Calculated properties

Compound & Symmetry & Case & Functional & Remark & Formation energy [eV] \\
\hline
La2Se3 & P21/m, No. 11 & neutral native lanthanum interstitial (La(i)), 30-atom host supercell, Se-rich regime & r2SCAN+D3(BJ) & - & 4.95 \\
Sc2IrPtIn4 & Amm2, No. 38 & neutral indium monovacancy (VIn) (12-fold site), 24-atom cell, μi = μi(pure element) & rMS-RPBEl & doubtful: it includes the strain energy of another functional's geometry & 1.89 \\